DFT results

α-quartz SiO$_{2}$(0001) slab with 7.0 HBr adsorbed per nm² of its initially bare, Si–O–Si-bridged face, reaction HBr(g) → HBr(surface, split or whole), simulation cell with a 1.44 nm² cross-section parallel to the surface by r2SCAN+rVV10 (remark: not checked against measurements; a rebuilt layer, which a real surface needn't reach) → mean reaction energy (from zero up to this coverage) -0.50 eV, mean reaction energy (from 4.9 per nm² up to this coverage) 0.05 eV
H/Cu(111) with 18.2 H atoms nm⁻² adsorbed on the originally clean surface, reaction H(g) → H(surface), simulation cell with a 0.66 nm² cross-section parallel to the surface by RPBE//r2SCAN+rVV10 (remark: r2SCAN+rVV10 missed its lab check) → mean reaction energy (from zero up to this coverage) -2.23 eV
Ge(100) slab with O surface coverage of 18.8 atoms per square nanometre, built from the bare p(2×2) surface with buckled dimers, reaction H2O(g) → O(surface) + H2(g), simulation cell with a 1.28 nm² cross-section parallel to the surface by rev-vdW-DF2//r2SCAN+rVV10 (remark: r2SCAN+rVV10 missed its lab check on metals; a rebuilt layer, which a real surface needn't reach) → mean reaction energy (from zero up to this coverage) -0.14 eV
Br-substituted, initially bare wurtzite ZnO(10$\bar{1}$0) (6.0 O nm⁻² removed, 2 Br added per O removed), reaction O(surface) + 2 HBr(g) → 2 Br(surface) + H2O(g), simulation cell with a 1.34 nm² cross-section parallel to the surface by RPBE//r2SCAN+rVV10 (remark: not checked against measurements) → mean reaction energy (from zero up to this coverage) -1.44 eV, mean reaction energy (from 4.5 per nm² up to this coverage) -0.40 eV
amorphous HfO2 with 6.7 OH per nm², after replacing 1.7 OH per nm² by F, reaction OH(surface) + HF(g) → F(surface) + H2O(g), 1.20 nm² cell by r2SCAN+rVV10 (remark: not checked against measurements; one patch of a glass that a learned potential made) → mean reaction energy (from zero up to this coverage) -0.62 eV, mean reaction energy (from 0.8 per nm² up to this coverage) -0.49 eV
initially bare InP(110), after adsorbing 8.2 Cl per nm², reaction Cl(g) → Cl(surface), 1.47 nm² cell by RPBE//r2SCAN+rVV10 (remark: r2SCAN+rVV10 missed its lab check on metals; a rebuilt layer, which a real surface needn't reach) → mean reaction energy (from zero up to this coverage) -2.63 eV
hydroxylated α-Al$_{2}$O$_{3}$(0001) with 15.3 bridging OH/nm², after substitution of 10.2 OH/nm² by F, reaction OH(surface) + 1/2 F2(g) → F(surface) + 1/2 O2(g) + 1/2 H2(g), simulation cell with a 1.37 nm² cross-section parallel to the surface by RPBE//r2SCAN+rVV10 (remark: not checked against measurements) → mean reaction energy (from zero up to this coverage) -0.98 eV
originally adsorbate-free β-Si$_{3}$N$_{4}$(10$\bar{1}$0) with 3.0 × 10¹⁴ N atoms/cm² each replaced by 3 F, reaction N(surface) + 3 HF(g) → 3 F(surface) + NH3(g), simulation cell with a 1.32 nm² cross-section parallel to the surface by RPBE//r2SCAN+rVV10 (remark: not checked against measurements; a rebuilt layer, which a real surface needn't reach) → mean reaction energy (from zero up to this coverage) -5.51 eV, mean reaction energy (from 2.3 per nm² up to this coverage) -2.24 eV
F/Al(111) with 10.9 F atoms nm⁻² adsorbed on the originally clean surface, reaction F(g) → F(surface), simulation cell with a 0.83 nm² cross-section parallel to the surface by rev-vdW-DF2//r2SCAN+rVV10 (remark: r2SCAN+rVV10 missed its lab check; a rebuilt layer, which a real surface needn't reach) → mean reaction energy (from zero up to this coverage) -5.61 eV
initially bare rutile SnO2(110), after replacing 0.8 O per nm² by 2 Cl each, reaction O(surface) + Cl2(g) → 2 Cl(surface) + 1/2 O2(g), 1.29 nm² cell by rev-vdW-DF2//r2SCAN+rVV10 (remark: not checked against measurements; sensitive to the slab's thickness) → mean reaction energy (from zero up to this coverage) -1.29 eV
H-covered AlN(10$\bar{1}$0) at a coverage of 8.6 H atoms/nm², starting from the clean surface, reaction H(g) → H(surface), simulation cell with a 0.93 nm² cross-section parallel to the surface by RPBE//r2SCAN+rVV10 (remark: not checked against measurements) → mean reaction energy (from zero up to this coverage) -3.03 eV
Cl/Ag(100) with 12.0 Cl atoms nm⁻² adsorbed on the originally clean surface, reaction 1/2 Cl2(g) → Cl(surface), simulation cell with a 1.33 nm² cross-section parallel to the surface by rev-vdW-DF2//r2SCAN+rVV10 (remark: r2SCAN+rVV10 missed its lab check; a rebuilt layer, which a real surface needn't reach) → mean reaction energy (from zero up to this coverage) -1.35 eV, mean reaction energy (from 9.0 per nm² up to this coverage) -1.06 eV
anatase TiO$_{2}$(001) with 4.7 terminal OH nm⁻², after F substitution of 4.7 OH nm⁻², reaction OH(surface) + 1/2 F2(g) → F(surface) + 1/2 O2(g) + 1/2 H2(g), simulation cell with a 1.28 nm² cross-section parallel to the surface by RPBE//r2SCAN+rVV10 (remark: not checked against measurements) → mean reaction energy (from zero up to this coverage) -0.80 eV
initially bare bixbyite In2O3(111), after replacing 1.7 O per nm² by 2 Cl each, reaction O(surface) + Cl2(g) → 2 Cl(surface) + 1/2 O2(g), 1.78 nm² cell by HSE06//r2SCAN+rVV10 (remark: not checked against measurements) → mean reaction energy (from zero up to this coverage) -2.12 eV
S/Ru(0001) with 7.9 S atoms nm⁻² adsorbed on the originally clean surface, reaction S(g) → S(surface), simulation cell with a 0.76 nm² cross-section parallel to the surface by rev-vdW-DF2//r2SCAN+rVV10 (remark: r2SCAN+rVV10 missed its lab check) → mean reaction energy (from zero up to this coverage) -5.47 eV
Cl/Ir(111) with 15.7 Cl atoms nm⁻² adsorbed on the originally clean surface, reaction Cl(g) → Cl(surface), simulation cell with a 0.76 nm² cross-section parallel to the surface by r2SCAN+rVV10 (remark: this method missed its lab check; a rebuilt layer, which a real surface needn't reach) → mean reaction energy (from zero up to this coverage) -2.56 eV